Calculated properties

Si/a-Sc$_{0.8}$Y$_{0.2}$O$_{1.5}$ interface by r2SCAN with hybrid band edges (remark: a learned potential made the glass; this method failed its lab check) → CBO (Sc$_{0.8}$Y$_{0.2}$O$_{1.5}$ relative to Si) 1.715 eV, VBO (barrier for holes) 3.122 eV
Nb$_3$Pt(111)/Mg$_2$Sn(111) interface by r2SCAN+rVV10 with HSE06 band edges (remark: this method failed a lab check: a barrier's change between two metals on one substrate) → E$_c$ − E$_F$ at the interface 0.08 eV, E$_F$ − E$_v$ at the interface -0.03 eV
Cu$_3$Sn(001)/AlGaAs$_2$(001) [zincblende (100)] interface by r2SCAN+rVV10 with HSE06 band edges (remark: this method failed a lab check: a barrier's change between two metals on one substrate) → E$_c$ − E$_F$ at the interface 1.16 eV, E$_F$ − E$_v$ at the interface 0.59 eV
In(101)/Cu$_2$O(111) interface by r2SCAN+rVV10 with HSE06 band edges (remark: this method failed a lab check: a barrier's change between two metals on one substrate) → E$_c$ − E$_F$ at the interface 0.58 eV, E$_F$ − E$_v$ at the interface 1.38 eV
Ru2Si on SiGe(001) by r2SCAN with HSE06 band edges → E$_c$ − E$_F$ at the interface 0.58 eV, E$_F$ − E$_v$ at the interface 0.45 eV
TiSi/Si(111), with P segregation by r2SCAN with HSE06 band edges (remark: this method failed its lab check) → E$_c$ − E$_F$ at the interface 0.34 eV, E$_F$ − E$_v$ at the interface 0.78 eV
WSi$_2$/O-terminated diamond(110) by r2SCAN with HSE06 band edges (remark: this method failed its lab check) → E$_c$ − E$_F$ at the interface 3.66 eV, E$_F$ − E$_v$ at the interface 1.64 eV
rhombohedral perovskite-structured LaAlO$_3$(11$\bar{2}$0)/Pd(111) interface by r2SCAN+rVV10 with HSE06 band edges → E$_c$ − E$_F$ at the interface 2.26 eV
ScPd/3C-SiC(001) by r2SCAN with HSE06 band edges (remark: this method failed its lab check) → E$_c$ − E$_F$ at the interface 0.44 eV, E$_F$ − E$_v$ at the interface 1.78 eV
Ni(111) on AlF3(01−12) (rhombohedral trifluoride structure) by r2SCAN+rVV10 with HSE06 band edges → E$_c$ − E$_F$ at the interface 2.25 eV
ErSi on Si(001), with segregated Be by r2SCAN with HSE06 band edges (remark: this method failed its lab check; 4f levels left out) → E$_c$ − E$_F$ at the interface 0.31 eV, E$_F$ − E$_v$ at the interface 0.81 eV
HfC/Ge(110) by r2SCAN with HSE06 band edges (remark: this method failed its lab check) → E$_c$ − E$_F$ at the interface 0.55 eV, E$_F$ − E$_v$ at the interface 0.10 eV
Ti$_2$Cu$_3$/Si(001) by r2SCAN with HSE06 band edges (remark: this method failed its lab check) → E$_c$ − E$_F$ at the interface 0.36 eV, E$_F$ − E$_v$ at the interface 0.76 eV
IrTe$_2$/AlN(0001) by r2SCAN with HSE06 band edges (remark: this method failed its lab check) → E$_c$ − E$_F$ at the interface 1.69 eV, E$_F$ − E$_v$ at the interface 3.92 eV
monolayer antimonene on TaC(100) by r2SCAN+rVV10 with HSE06 band edges (remark: this method failed a lab check: a barrier's change between two contacts, against spectra) → E$_c$ − E$_F$ at the interface 0.528 eV, E$_F$ − E$_v$ at the interface 0.942 eV
MnPt(110)/AlP(110) interface by r2SCAN+rVV10 with HSE06 band edges (remark: this method failed a lab check: a barrier's change between two metals on one substrate) → E$_c$ − E$_F$ at the interface 0.82 eV, E$_F$ − E$_v$ at the interface 1.44 eV